CrPt2 (Cmcm)
functional: r²SCAN
N(E) within ~0.2 eV of E_F: 1.157 states/eV per atom
spin polarization P close to the Fermi level: 54.55 %
maximum atom-resolved spin moment: 3.211 Bohr magnetons

tetragonal platinum zinc phosphide (Pt₅ZnP) (P4/mmm), at 5 GPa
functional: GGA-PBEsol
mean atomic volume: 14.5 A^3/atom

NpH2 (Fm-3m), +0.8% biaxial strain in the (001) plane
functional: HSE
remark: not the ground state
mean atomic volume: 11.7 A^3/atom

L12 trinickel silicide
functional: HSE
mean atomic volume: 10.4 A^3/atom

wurtzite indium monoantimonide
functional: GGA-PBEsol
bulk modulus K: 43 GPa
measured: InSb (zincblende, F-43m): bulk modulus = 47 GPa

tetragonal intermetallic Sc₂Ni₉Ga (P4/mmm)
functional: GGA-PBEsol
calculated energy band gap: 0.00 eV

monoclinic VSn₃S₆Se₂ (C2)
functional: SevenNet-l3i5 (machine-learned potential)
bulk modulus K: 33 GPa

orthorhombic C₂H₄Te₂ (Pna2₁)
functional: rVV10
mean atomic volume: 16.8 A^3/atom

TaNi5 (P4/mmm)
functional: SevenNet-l3i5 (machine-learned potential)
mean atomic volume: 12.3 A^3/atom

orthorhombic intermetallic Mn₄PdPt (Amm2)
functional: MACE-MPA-0 (machine-learned potential)
frequency of the lowest Γ-point optical mode (negative values denote imaginary frequencies): 74.25 cm^-1

orthorhombic CrBrI₂ (Ama2)
functional: DFT-LDA
remark: not the ground state
maximum atom-resolved spin moment: 3.319 Bohr magnetons

tetragonal molybdenum manganese arsenide (MoMnAs) (P4/nmm), -3% uniaxial strain along [100]
functional: GGA-PBEsol
N(E) within ~0.4 eV of E_F: 0.737 states/eV per atom
maximum atom-resolved spin moment: 2.856 Bohr magnetons
E_strained − E_unstrained: 1.784 meV per atom
uniaxial tensile stress (negative in compression): -1.159 GPa

Cu4O3 (I41/amd), -1.5% uniaxial strain along [100]
functional: GGA-PBEsol
magnetic moment per atom: 0.13 μ_B/atom

WNi4Al3 (I4/mmm)
functional: r²SCAN
calculated energy band gap: 0.00 eV

rhombohedral gold tin antimonide (Au₂SnSb₂) (R3̄m), -1.5% biaxial strain in the (0001) plane
functional: MACE-MPA-0 (machine-learned potential)
E_strained − E_unstrained: 1.260 meV per atom
⟨σ_∥⟩ (tension positive): -0.526 GPa

TaVSSe3 (P3m1)
functional: r2SCAN+rVV10
N(E) within ~0.2 eV of E_F: 0.541 states/eV per atom
spin polarization P close to the Fermi level: 45.76 %
maximum atom-resolved spin moment: 1.381 Bohr magnetons